optB88-vdW//rev-vdW-DF2 gives SiI3N(CH3)2 adsorbed on Si-terminated tetragonal MoSi2(112) (remark: the same calculation in rev-vdW-DF2 missed its lab check) an adsorption energy (negative if bound) of -1.28 eV and a formation energy (against CH4(g), NH3(g), SiH4(g), HI(g) and H2(g)) of -2.04 eV. r²SCAN+rVV10 predicts that the etch step HF(g) → F (on 1 Ti) + H (on 1 O) (HF splitting its H-F bond, starting over Ti and O) on bare anatase TiO2(101) surface (surface unit cell of 1.16 nm²) has a zero-point correction to the activation barrier (from the adsorbed state) of -0.11 eV, a zero-point correction to the transition-state energy (relative to the separated reactants) of -0.03 eV, a zero-point correction to the adsorption energy before reaction of 0.07 eV and a zero-point correction to the reaction energy (from the separated reactants to the product) of 0.08 eV. ωB97M-V//ωB97X-D3(BJ) predicts that electron-impact cracking of AlCl2(PH3) gas to AlCl2⁺ + PH3 + 2e⁻ (remark: not checked against measurements) has a thermochemical threshold energy at 0 K of 8.19 eV. PBE0-D3(BJ) predicts that the gas-phase reaction Al(vinyl)Cl2 → AlCl2 + vinyl has a Al-C distance to the leaving ligand in the reactant of 1.916 Å, a total Wiberg-Mayer bond order to the leaving ligand of 0.83, a relaxed force constant of the bond that breaks of 267 N/m, a Bader charge on the leaving ligand in the reactant of -0.72 e and an electronic dissociation energy to unrelaxed fragments of 400 kJ/mol. r²SCAN+rVV10 predicts that an osmium film strained to the in-plane lattice constant of bare ZrN(100) (2-layer film) has a work function of 5.07 eV, a shortest distance from the first layer to substrate N of 2.09 Å, a Bader charge per atom of the first layer of -0.08 e, a magnitude of the top layer's Hirshfeld spin moment per atom of 0.10 μB and a top layer's d-band centre relative to the Fermi level of -1.68 eV. RPBE//r²SCAN+rVV10 gives the etch step (*Si)GeBr3 + HCl(g) → *SiH + GeBr3Cl(g) (HCl breaking the last Ge-Si back bond) on Si(111) surface with each topmost Si atom bonded to one H atom (1.15 nm² supercell) (remark: r2SCAN+rVV10 missed its lab check on barriers) an activation barrier (from the adsorbed state) of 2.50 eV, a transition-state energy (relative to the separated reactants) of 2.53 eV, a reverse barrier (from the adsorbed products) of 2.88 eV and an overall barrier (largest rise from any state to a later one, desorption included) of 2.53 eV. r²SCAN+rVV10 gives MoO2Cl2 adsorbed on a full inhibitor layer of benzenethiol (bound by PhSH → C6H5* + S* + ½ H2; 2.0 per nm²), less one molecule per cell, on Mo(110) (clean surface) (1.54 nm² surface unit cell) (remark: not checked against measurements) a molecular adsorption energy (negative if bound) of -5.34 eV. r²SCAN gives an O atom (bonded to 2 In and 2 Zn; 2.04 Å from the defect) at an O vacancy holding one H (charge -1; as H on metal; the missing O was bonded to 2 In and 2 Zn; nearest metals In at 1.7 Å, Zn at 1.9 Å, Zn at 2.0 Å, Zn at 2.6 Å and Zn at 3.3 Å) in a-In–Ga–Zn–O with cation ratio In:Ga:Zn = 1:1:2 (remark: not checked against measurements; a learned potential made the glass; it may ionize in a larger cell; metals trap two of the electrons, and in HSE06 such forms are almost never as stable as charge +1; includes a lasting rearrangement of the glass; without the cell's charged background, about 0.2 eV higher per unit of positive charge; with the core hole its sign may differ) an initial-state O 1s binding-energy shift (relative to its element's mean in the defect-free film) of 0.00 eV and an initial-state O 1s binding-energy shift (relative to the same atom without the defect) of -0.29 eV. vdW-DF2 predicts that SiMe2Cl2 adsorbed on bare NiSi(010), in the setting Pnma, whose b is the shortest axis (coverage 0.89 per nm², reacted: split into SiC2H6Cl (on Ni and Si) and Cl (on Si), 1 Si-Cl bond opened) (remark: not checked against measurements; the thin slab distorts; the surface is metastable, as it has a lower form; other products may be lower) has a reactive adsorption energy from the gas (negative if exothermic) of -1.04 eV. optB88-vdW//r²SCAN+rVV10 gives the reaction O-H* + HfCl4 → O-HfCl3* + HCl at a full inhibitor layer of HCOOH (bound by HCOOH + OH* → CHO2* + H2O; 4.1 per nm²), less one molecule per cell, on amorphous SiO2 with 4.1 OH/nm² (1.45 nm² surface unit cell) (remark: not checked against measurements; one patch of a glass that a learned potential made; the slab has a lower form) a transition-state energy (relative to the separated reactants) of -0.50 eV, an activation barrier (from the adsorbed state) of 0.55 eV, a shift of the transition-state energy by the inhibitor (inhibited less uninhibited surface, each at its best site) of 0.19 eV, a reaction energy (from the separated reactants to the adsorbed products) of -0.81 eV and a reaction energy (from the separated reactants to the separated products) of -0.40 eV. GGA-PBEsol gives wurtzite AlN with B on 4.17% of the cation sites (stress-free, one quasi-random Al46B2N48 cell, single domain) (remark: the same calculation in r2SCAN+rVV10 missed its lab check) a piezoelectric constant d33 of 5.7 pm/V, a piezoelectric constant d31 of -2.4 pm/V, a piezoelectric constant d15 of -2.8 pm/V and a piezoelectric constant d33,f of a clamped film (along c) of 4.30 pm/V. HSE gives B on Zn's site in ZnInGaO4 [R3m] (with the pure elements as reservoirs) (remark: not checked against measurements) a formation energy with Fermi level in mid gap of -1.79 eV, a most stable charge with Fermi level in mid gap of 1 e and a formation energy with Fermi level at valence band top (charge +1) of -3.31 eV. DFT-LDA gives vacancy-compensated antipolar Pbca-ZrO2 (3.12 cation% La, 3.12 cation% Al, 1.56% of O sites vacant) (zero stress, one Zr30LaAlO63 special quasirandom structure (SQS)) (remark: not checked against measurements) an energy relative to the polar Pca21 phase of -17.3 meV per formula unit. HSE predicts that Pd3Pb2Te2 [Pmmn] (crystal structure from r2SCAN, cell edges a, c, b in order of increasing length) has a mean Fermi velocity of 7.55 ×10⁵ m/s. r²SCAN gives an O atom (bonded to 3 In and 1 Zn; to 3 In without the defect; 3.72 Å from the defect) at an O vacancy (charge 0; the missing O was bonded to 3 In; nearest metals In at 2.0 Å, Zn at 2.2 Å, In at 2.4 Å, In at 2.5 Å and In at 2.9 Å) in a-In–Ga–Zn–O with cation ratio In:Ga:Zn = 5:1:3 (remark: such values missed their lab check; a learned potential made the glass; the structure isn't a minimum in HSE06; it may ionize in a larger cell) a quadrupole coupling C_Q of ¹⁷O of -2.90 MHz and a field-gradient asymmetry η of 0.33. DFT-LDA predicts that Pca2_1 ZrO2:(Al,Gd) with 6.25% Al and 6.25% Gd on the cation sublattice and 3.12% charge-compensating V_O on the O sublattice (zero stress, one Zr28Al2Gd2O62 special quasirandom structure (SQS)) (remark: a more distorted form of the stress-free polar phase is lower) has a mean static permittivity (at fixed strain) of 25.2, a static permittivity along the long axis a (at fixed strain) of 20.0, a static permittivity along b (at fixed strain) of 26.9 and a static permittivity along the polar axis c (at fixed strain) of 28.7. a collision-limit estimate on ωB97M-V//PBE0-D3(BJ) predicts that the gas-phase reaction SeHI → SeH + I (remark: not checked against measurements; spin-orbit coupling is treated only roughly) has a log10 of an upper bound on the high-pressure rate constant in s⁻¹ (200 °C) of -1.9, a log10 of an upper bound on the high-pressure rate constant in s⁻¹ (300 °C) of 1.0 and a log10 of an upper bound on the high-pressure rate constant in s⁻¹ (400 °C) of 3.1. r²SCAN+SOC gives Re2N [P63/mmc] (structure optimized with r2SCAN) a mean Fermi velocity of 6.18 ×10⁵ m/s. rev-vdW-DF2 predicts that rhodium acetylacetonate Rh(acac)3 on rhodium (111) precovered with hydrogen at 5.1 atoms/nm² (1.57 nm² cell, acac: acetylacetonate) has a net Bader charge on the adsorbate of -0.68 e, a work function change on adsorption of -1.53 eV and a highest harmonic wavenumber of the adsorbate of 3112 cm-1. r²SCAN-D4//PBE0-D3(BJ) gives the gas-phase reaction NbO(OH)3 → NbO(OH)2 + OH (remark: not checked against measurements) a bond dissociation enthalpy at 298 K of 496.8 kJ/mol. HSE06 ΔSCF on r²SCAN+rVV10 geometries predicts that a Zr atom (bonded to 4 Cl, and to 3 O of the surface) of intact adsorbed ZrCl4 on amorphous Al2O3 with 7.2 OH groups/nm² (at a coverage of 0.90/nm²) (remark: not checked against measurements; one small patch, and a learned potential made the glass; the surface is metastable, as it has a lower form; a bond of the surface opens; less sure for a transition metal in a compound) has a core-level Zr 3d5/2 binding-energy shift (relative to Zr bonded to 4 Cl in gaseous ZrCl4) of -1.86 eV. r²SCAN with HSE06 band edges predicts that Ga on the Cu site (Ga_Cu) in Cu2O [Pn-3m] (remark: spin-orbit coupling matters here, and is left out) has a transition level above valence band (+1/0) of 0.89 eV and a transition level below conduction band (+1/0) of 1.14 eV. HISS predicts that an O vacancy near the interface of amorphous Al2O3 on amorphous InGaZnO4 (2.4 Å into the amorphous InGaZnO4 from interface 1, total charge +1, reaction: H in the O vacancy → the vacancy + H on a nearby anion) (remark: one path at one site in one model; the products have a lower arrangement; not checked against measurements) has a reverse barrier of 1.38 eV. r²SCAN+rVV10 gives the reaction F(g) → F(surface) on initially bare Si0.5Ge0.5(100), with buckled dimers (p(2×2)), after adsorbing 16.3 F per nm² (surface unit cell of 1.23 nm²) (remark: this method missed its lab check on metals; a rebuilt layer, which a real surface needn't reach; one random arrangement of the alloy) a mean reaction energy (from zero up to this coverage) of -5.23 eV. DD-r²SCAN + one-dimensional multiphonon theory with HSE06 coupling predicts that Ni on the Ga site (Ni_Ga) in wurtzite GaN (total spin moment of 3 μB in the 0 charge state and 2 μB in the -1 charge state) (remark: from an extrapolated curve; such values missed their lab check badly, and real capture can be far faster) has a direct multiphonon capture cross-section at 300 K (electron capture at charge 0) of 3.4e-22 cm². HISS predicts that V_O defect in the interface region of Si4O5N2 on Si(001) (4.7 Å into the amorphous Si4O5N2 from interface 1, total charge 0, reaction: among the atoms of Si-Si + H2, a step that breaks H-H and forms Si-H and Si-H) (remark: one path at one site in one model; a more direct path may be much lower; may include a change elsewhere in the stack; not checked against measurements) has an energy of the transition state relative to the neutral site alone and H2 in the gas of 1.29 eV. LAK + Landauer transport predicts that the chlorine-containing 70° asymmetric GB with boundary planes (10 -6 -4 1) and (8 -6 -2 -9) in hcp ruthenium (lowest arrangement found, 1.99 solute atoms per nm²) (remark: the same calculation in r2SCAN missed its lab check on pure metals' clean boundaries; the solute changed the boundary's structure) has a specific resistance added to the clean boundary's of 0.154 fΩ m², a specific resistance of 0.919 fΩ m², a mean electron reflection probability (incident from the (10 -6 -4 1) grain) of 56.6 %, a mean electron reflection probability (incident from the (8 -6 -2 -9) grain) of 61.8 % and a Landauer conductance per area of 0.6442 ×10¹⁵ S/m². HISS predicts that H_i defect in amorphous In-Ga-Zn oxide, cation ratio In:Ga:Zn = 2:1:1 (mean over samples) (remark: a learned potential made the glass; not checked against measurements) has a transition level below conduction band (+1/-1, between each charge's most stable site, counting only the hydride at -1) of -0.67 eV. HSE06 (relaxed in HSE06) predicts that interstitial H in amorphous In-Ga oxide (In:Ga = 3:1) (180-atom sample no. 2) (remark: a learned potential made the glass; not checked against measurements; the RPA puts such levels lower in energy) has a transition level below conduction band (+1/-1, between each charge's most stable site, counting only the hydride at -1) of -1.10 eV and a transition level below conduction band (+1/-1, between each charge's most stable site) of -0.80 eV. transition-state theory on rev-vdW-DF2//r²SCAN+rVV10 predicts that the reaction Si(nBu)(OH)3 → C4H11O3Si* + H* (by C-H scission; Si(nBu)(OH)3 = butyltrihydroxysilane) on W(110) (clean surface) (1.13 nm² surface unit cell, gas-phase pressure of 10 Pa) (remark: this method missed its lab check on sticking probabilities; crowded by its periodic images; the adsorbed molecule has a nearly broken bond; with estimated vibrations) has a log10 of the rate constant of the reaction from the adsorbed state in s⁻¹ (250 °C) of 6.1. r²SCAN gives Li2PdGa [F-43m] (structure optimized with r2SCAN) a ballistic conductance per area (across the (001) plane) of 0.935 ×10¹⁵ S/m², a ballistic conductance per area (across the (110) plane) of 0.887 ×10¹⁵ S/m² and a ballistic conductance per area (across the (111) plane) of 0.904 ×10¹⁵ S/m². LAK on r²SCAN+rVV10 geometries predicts that 2H-MoS2:P (P63/mmc, 6.25% S-site substitution, [P] = 2.3×10²¹ cm⁻³) (bulk layered structure, periodically repeated neutral impurities, r2SCAN+rVV10 lattice of the pure host, spin-orbit coupling not included) (remark: not checked against measurements) has a Fermi level below the valence band edge (undoped host with as many holes in jellium) of 0.716 eV.